Calculated properties

cyclo[CH(O)CHCHCHCH](ads) → CHCHCHCHCHO(ads) on Mo(110)
functional: rev-vdW-DF2
remark: not checked against measurements
ΔE_rxn (species adsorbed separately): -0.45 eV

the reaction HCl* → Cl* + H* on Si-terminated CoSi2(111) precovered with 16.1 Si per nm², 1.12 nm² cell
functional: rev-vdW-DF2
remark: not checked against measurements
ΔE_rxn (species adsorbed separately): -1.45 eV

IrCl(a) → Ir(a) + Cl(a) dissociation step on the Ir(111) facet
functional: optB88-vdW//rev-vdW-DF2
remark: this method puts whole depositions too far uphill
ΔE_rxn (species adsorbed separately): 0.91 eV

NH3* + O* → NH2* + OH* on W(110)
functional: optB88-vdW//rev-vdW-DF2
remark: not checked against measurements
ΔE_rxn (species adsorbed separately): 0.43 eV

surface reaction RhF6* + AlI2* ⟶ RhF5* + AlFI2* on the Al/Rh-terminated RhAl(110) slab
functional: optB88-vdW//rev-vdW-DF2
remark: this method puts whole depositions too far uphill; a pose with a barely broken bond is lower; a bond is so stretched that an adsorbate may be little more than its pieces
ΔE_rxn (species adsorbed separately): -4.61 eV

a-HfO2 with an OH site density of 6.7 sites/nm², reaction [C4H9S]* + MoO2Cl2 → Cl* + [C4H9S]MoO2Cl at a full inhibitor layer of butanethiol (bound by BuSH + OH* → C4H9S* + H2O; 3.3 per nm²), 1.19 nm² cell
functional: r2SCAN+rVV10
remark: not checked against measurements; in the adsorbed product the ligand only bridges to the surface; one patch of a glass that a learned potential made
E(adsorbed products) − E(separated reactants): -0.76 eV

clean Cu(111), reaction Ru(dmbd)(CO)3 → Ru(dmbd)(CO)2* + CO* (Ru(dmbd)(CO)3 = tricarbonyl(2,3-dimethylbutadiene)ruthenium) at a full inhibitor layer of acetylacetone (enol) (bound by Hacac → C5H7O2* + ½ H2; 2.7 per nm²), less one molecule per cell,, 1.48 nm² cell
functional: optB88-vdW//r2SCAN+rVV10
remark: not checked against measurements; the inhibitors move aside, over an unknown barrier
E(adsorbed products) − E(separated reactants): -1.07 eV

otherwise Cl-covered Si(001)-2×1, reaction SnCl2(g) → SnCl2* (addition to dangling bonds; the Sn atom bridges the two sites) at the two atoms of one dimer (bare Si and bare Si), 2.36 nm² cell
functional: HSE06-D3(BJ)//r2SCAN+rVV10 with a ωB97M-V cluster correction
remark: not checked against measurements
reaction energy ΔEr with respect to the isolated reactants: -1.16 eV

ligand detachment from adsorbed Rh(cyclo[C(CHCH3)CHCHCHCH])(cod) to form Rh(cod)* and cyclo[C(CHCH3)CHCHCHCH]* on Rh(111), cod: 1,5-cyclooctadiene
functional: optB88-vdW//rev-vdW-DF2
remark: this method puts whole depositions too far uphill
ΔE_rxn (species adsorbed separately): -0.70 eV

reaction Ru(acac)3* + O* → Ru(acac)2* + CH3C(O)2CHC(CH3)O* on Ru(0001), acac: acetylacetonate
functional: optB88-vdW//rev-vdW-DF2
remark: this method puts whole depositions too far uphill; an adsorbed state has a lower form, perhaps behind a barrier
ΔE_rxn (species adsorbed separately): -0.48 eV

amorphous SiO2 with 4.1 OH per nm², reaction O-H* + HfCp(NMe2)3 → O-Hf(C5H5)(NMe2)2* + HNMe2 (HfCp(NMe2)3 = (cyclopentadienyl)tris(dimethylamido)hafnium) at a full inhibitor layer of bis(dimethylamino)dimethylsilane (bound by SiMe2(NMe2)2 + H* → SiC4H12N* + C2H7N; 2.1 per nm²), 1.45 nm² cell
functional: HSE06-D3(BJ)//r2SCAN+rVV10
remark: not checked against measurements; includes a rearrangement of the surface; one patch of a glass that a learned potential made; the slab has a lower form
E(adsorbed products) − E(separated reactants): -0.83 eV
ΔEr for non-interacting reactants going to non-interacting products: -0.57 eV

a-Al2O3 with an OH site density of 7.2 sites/nm², reaction O-H* + Mo(MeCp)(CO)2(NO) → O-Mo(CO)2(NO)* + MeCpH (Mo(MeCp)(CO)2(NO) = dicarbonyl(methylcyclopentadienyl)(nitrosyl)molybdenum) at a full inhibitor layer of (dimethylamino)trimethylsilane (bound by SiMe3(NMe2) + H* → SiC3H9* + C2H7N; 2.7 per nm²), 1.11 nm² cell
functional: optB88-vdW//r2SCAN+rVV10
remark: not checked against measurements; one patch of a glass that a learned potential made; the slab has a lower form
E(adsorbed products) − E(separated reactants): 1.45 eV
ΔEr for non-interacting reactants going to non-interacting products: 0.94 eV

amorphous phase of Al2SiO5, reaction Si-O + HF → Si-F + H-O of one molecule with one Si-O bond, at one 1.72 Å bond picked for a low transition state, with the attacked Si bonded to 5 O, and the leaving O to 1 Si and 2 Al at angles of 98° and 132° to the bond
functional: PBE0-D3(BJ) on r2SCAN+rVV10 geometries
remark: the same calculation in r2SCAN+rVV10 missed its lab check on reaction energies; a learned potential made the glass; the search is unsure in glasses with a metal; the molecule splits at another bond first
reaction energy relative to the gas-phase molecule and the pristine glass (negative = exothermic): -0.46 eV

reaction AlCl* → Al* + Cl* on Al/Ni-terminated NiAl(110) precovered with 10.7 O per nm², 0.94 nm² cell
functional: optB88-vdW//rev-vdW-DF2
remark: this method puts whole depositions too far uphill; the surface itself rearranges
ΔE_rxn (species adsorbed separately): 1.52 eV

COOH* → CO* + OH* on the Si-terminated C49-TiSi2(021) surface (a < c < b)
functional: r2SCAN+rVV10//rev-vdW-DF2
remark: not checked against measurements
ΔE_rxn (species adsorbed separately): -0.77 eV

scission of chemisorbed CH2C(CH)CH into adsorbed CH2CCH and adsorbed CH on CsCl-type RuSi(110) with Ru/Si termination
functional: optB88-vdW//rev-vdW-DF2
remark: not checked against measurements
ΔE_rxn (species adsorbed separately): 0.13 eV